compound & space group & system & method & result \\
\hline
ordered Ga$_{0.5}$Al$_{0.5}$As$_{0.5}$Sb$_{0.5}$ & P2/m & - & r²SCAN & a 7.285 Å; b-axis length 4.204 Å; c 7.351 Å; density ρ 4.580 g/cm^3; avg. NN distance r$_{NN}$ 2.533 Å; average distance d$_{avg}$ from Al to the 4 nearest atoms 2.578 Å \\
Au$_{3}$In$_{3}$Sn$_{2}$ & - & (110)-oriented film, approximately 10 Å in thickness, {110}-oriented with respect to the parent tetragonal axes & GGA-PBEsol & a 4.744 Å; b-axis length 15.87 Å; avg. NN distance r$_{NN}$ 2.938 Å; height difference Δz between the highest and lowest atoms 7.820 Å \\